* a-InGaZnO4 cooled at a rate of 3 × 10¹² K/s, O atom (bonded to 2 In and 1 Zn; 3.41 Å from the defect) at an O vacancy (charge 0; the missing O was bonded to 2 Ga and 2 Zn; nearest metals Ga at 1.5 Å, Zn at 1.8 Å, Zn at 1.9 Å, Ga at 2.4 Å and Zn at 3.5 Å): r2SCAN (remark: not checked against measurements; a learned potential made the glass; with the core hole its sign may differ) O 1s XPS binding energy shift (initial-state approximation) referenced to the mean of all O sites in the defect-free film -0.50 eV, O 1s binding energy shift in the initial-state approximation, relative to the same atom without the defect -0.07 eV